Calculated properties

CoPt₃O₈ (R3̄m) was studied in r2SCAN+rVV10 shifted to the HSE06 gap, where its ordinary-ray index of refraction at a wavelength of 589 nm equals 4.36 and its refractive index n_c at 589 nm equals 2.36.

Within r2SCAN shifted to the HSE06 gap, CaYCuSe₃ (Cmcm) is found to have a refractive index for 589 nm light polarised parallel to the a-axis of 2.86, a refractive index at 589 nm for light polarized along b of 2.80 and a refractive index n_c at 589 nm of 2.84.

Within r2SCAN+rVV10 shifted to the HSE06 gap, Cu₃(TeO₃)₂Cl₂ (C2/m) is found to have a refractive index at 589 nm for light polarized at 53° to a of 1.91, a refractive index at 35° from [001] at a wavelength of 589 nm of 2.19 and a refractive index at 589 nm for light polarized along b of 2.26.

Cs2KPaSe4 (P2/m) was studied in r2SCAN+rVV10 shifted to the HSE06 gap, where its refractive index at 589 nm for light polarized at 49° to a equals 2.18, its refractive index at 589 nm for light polarized along b equals 2.43 and its refractive index at 32° from [001] at a wavelength of 589 nm equals 2.46.

Within r2SCAN+rVV10 shifted to the HSE06 gap, InSiTe₃ (C2/m) is found to have a n(589 nm, E ⊥ ab) of 3.39, a refractive index for 589 nm light polarised parallel to the a-axis of 3.98 and a refractive index at 589 nm for light polarized along b of 4.09.

Within r2SCAN shifted to the HSE06 gap, CaAg₄F₆ (P1) is found to have a refractive index at 32° from [001] at a wavelength of 589 nm of 1.82, a principal refractive index at 589 nm (39° from b) of 1.83 and a refractive index at 589 nm for light polarized at 24° to a of 1.84.

TlRuF₆ (R3̄m) was studied in r2SCAN shifted to the HSE06 gap, where its ordinary-ray index of refraction at a wavelength of 589 nm equals 1.89 and its refractive index n_c at 589 nm equals 1.96.

ScOF (P21/c) was studied in r2SCAN shifted to the HSE06 gap, where its refractive index at 589 nm for light polarized at 27° to a equals 1.75, its refractive index at 589 nm for light polarized along b equals 1.81 and its refractive index at 25° from [001] at a wavelength of 589 nm equals 1.83.

CsKCa₂Sb₂ (P4mm) was studied in r2SCAN+rVV10 shifted to the HSE06 gap, where its ordinary-ray index of refraction at a wavelength of 589 nm equals 2.84 and its refractive index n_c at 589 nm equals 2.86.

Na₂CeYO₄ (P2/m) was studied in r2SCAN+U shifted to the HSE06 gap, where its n(589 nm) for E ⊥ bc equals 1.79, its refractive index n_c at 589 nm equals 1.91 and its refractive index at 589 nm for light polarized along b equals 1.92.

Within r2SCAN shifted to the HSE06 gap, CaBiF₅ (C2/c) is found to have a refractive index at 8° from [001] at a wavelength of 589 nm of 1.55, a refractive index at 589 nm for light polarized almost perpendicular to the bc plane of 1.57 and a refractive index at 589 nm for light polarized along b of 1.57.

Within r2SCAN+U shifted to the HSE06 gap, Na₃Cr₂VO₆ (C2/m) is found to have a n (λ = 589 nm, E nearly ⊥ ab) of 1.87, a refractive index at 589 nm for light polarized at 5° to a of 2.03 and a refractive index at 589 nm for light polarized along b of 2.07.

Ge₇Si₉ (Pm) was studied in r2SCAN shifted to the HSE06 gap, where its refractive index at 589 nm for light polarized along b equals 4.10, its refractive index for 589 nm light polarised parallel to the a-axis equals 4.10 and its refractive index n_c at 589 nm equals 4.14.

Cs₂NpO₄(O₂) (Immm) was studied in r2SCAN shifted to the HSE06 gap, where its refractive index for 589 nm light polarised parallel to the a-axis equals 1.67, its refractive index at 589 nm for light polarized along b equals 1.88 and its refractive index n_c at 589 nm equals 1.87.

Within r2SCAN+U shifted to the HSE06 gap, MnSn₂F₆ (C2/c) is found to have a n (λ = 589 nm, E nearly ⊥ ab) of 1.68, a refractive index at 589 nm for light polarized along b of 1.71 and a refractive index at 589 nm for light polarized at 4° to a of 1.72.

CaAg(SeO₃)₂ (C2/c) was studied in r2SCAN shifted to the HSE06 gap, where its refractive index at 589 nm for light polarized at 19° to a equals 1.82, its refractive index at 21° from [001] at a wavelength of 589 nm equals 2.15 and its refractive index at 589 nm for light polarized along b equals 2.83.

CaFe₃(CO₃)₄ (R3) was studied in r2SCAN+U shifted to the HSE06 gap, where its ordinary-ray index of refraction at a wavelength of 589 nm equals 1.85 and its refractive index n_c at 589 nm equals 1.63.

C₁₄H₁₄Cl₂CoN₄ (P2₁) was studied in r2SCAN+rVV10 shifted to the HSE06 gap, where its refractive index at 589 nm for light polarized at 17° to a equals 1.65, its refractive index at 589 nm for light polarized along b equals 1.72 and its refractive index at 23° from [001] at a wavelength of 589 nm equals 1.78.

Within r2SCAN+rVV10 shifted to the HSE06 gap, caesium antimony bromide (Cs₃Sb₂Br₉) (P3̄m1) is found to have an ordinary-ray index of refraction at a wavelength of 589 nm of 2.43 and a refractive index n_c at 589 nm of 2.45.

BaAuScSe₃ (Cmcm) was studied in r2SCAN+rVV10 shifted to the HSE06 gap, where its refractive index for 589 nm light polarised parallel to the a-axis equals 3.16, its refractive index at 589 nm for light polarized along b equals 3.08 and its refractive index n_c at 589 nm equals 3.36.

Within r2SCAN shifted to the HSE06 gap, LiNdTi₂O₆ (Pmc2₁) is found to have a refractive index for 589 nm light polarised parallel to the a-axis of 2.22, a refractive index at 589 nm for light polarized along b of 2.29 and a refractive index n_c at 589 nm of 2.19.

KPa₂O₅F (P4/mmm) was studied in r2SCAN shifted to the HSE06 gap, where its ordinary-ray index of refraction at a wavelength of 589 nm equals 1.92 and its refractive index n_c at 589 nm equals 1.77.

Within r2SCAN+U+rVV10 shifted to the HSE06 gap, K₄W₂OCl₁₀ (I4/mmm) is found to have an ordinary-ray index of refraction at a wavelength of 589 nm of 1.80 and a refractive index n_c at 589 nm of 1.22.

Within r2SCAN+rVV10 shifted to the HSE06 gap, Sr₄Bi₂O (P2₁/m) is found to have a refractive index at 589 nm for light polarized along b of 3.47, a refractive index n_c at 589 nm of 3.56 and a n(589 nm) for E ⊥ bc of 3.81.